Calculations on S_Sn⁰ in SnZrNb₂S₈ [P3m1] (48-atom cell) with LDA yield a N(E) within ~0.4 eV of EF of 0.360 states/eV per atom. Calculations on the (112̄0) facet of Ta₃Cu₂Al₃ [P3m1] (4.4 Å film) with PET-OMAD-S (machine-learned potential) yield a γ_surf of 1.65 J/m^2. Calculations on YIrGa [Pnma] with HSE03 yield a theoretical energy band gap of 0.00 eV. Calculations on a nanosheet of VSn₂PtS₈ [Cm] (1 layer) with r2SCAN+D3(BJ) yield a theoretical energy band gap of 0.58 eV. With r2SCAN+rVV10, we obtain for Coᵢ⁰ in rock salt InN [Fm3̄m] (32-atom cell) (remark: doubtful: the moment doesn't fit the electron count, so bands are partly filled on this k-mesh) a net spin magnetisation per cell of 1.188 μ_B and a max. atomic spin moment ms of 1.034 μ_B. Calculations on Ba₂Zr₃O₈ [C2/m] with MACE-MPA-0+D3(BJ) (machine-learned potential) yield a B0 of 101 GPa. Calculations on a neutral C vacancy (site 4 of 6) in Ta3NbV2C6 [P3m1] (48-atom cell, from the pure elements) with r2SCAN+D3(BJ) (remark: doubtful) yield a defect formation enthalpy ΔHf of 0.45 eV. With r2SCAN, we obtain for the (100) facet of YPt₃P [I4mm] (4.0 Å film) a γ_surf of 1.44 J/m^2. Calculations on Sn substituting for Al in L12 TiAl3 [Pm-3m] (1 in 24) with r2SCAN+rVV10 (remark: doubtful: it includes the strain energy of another functional's geometry) yield a substitution energy E_sub of 1.15 eV. Calculations on Sb_As⁰ (site 5 of 6) in ordered InP₀.₁₂₅As₀.₇₅Sb₀.₁₂₅ [Cm] (32-atom cell, from the pure elements) with HSE06 (remark: doubtful: it includes the strain energy of another functional's geometry) yield a defect formation enthalpy ΔHf of 0.39 eV. With LDA, we obtain for the (110) surface of Sc2Zr2Ag [I4/mmm] (4.5 Å film) a workfunction of 3.76 eV. Calculations on Cu_Ir in Ru₄Ir [R3̄m] (1 in 7) with PBEsol yield a N(E) within ~0.4 eV of EF of 0.997 states/eV per atom. With BLYP, we obtain for a neutral vanadium antisite on the Mg site (site 3 of 3) in Mg₆VFeO₈ [P4/mmm] (32-atom cell) a N(E) within ~0.4 eV of EF of 0.308 states/eV per atom, a spin polarization around the Fermi energy of -3.99 %, a net spin magnetisation per cell of 15.35 μ_B and a max. atomic spin moment ms of 3.296 μ_B. With HSE06, we obtain for the (010) surface of Y2ScGaN4 [C2/m] (6.5 Å film) a theoretical lowest direct bandgap of 2.038 eV. With LDA, we obtain for Te_I in SbSeI [Pnma] (12.5% Te) (remark: doubtful: the moment doesn't fit the electron count, so bands are partly filled on this k-mesh) a net spin magnetisation per cell of 0.872 μ_B and a max. atomic spin moment ms of 0.464 μ_B. Calculations on V_Se⁰ (5-fold site) in MgY₃Sc₃Se₈ [R3̄m] (30-atom cell) with HISS yield a N(E) within ~0.4 eV of EF of 0.254 states/eV per atom.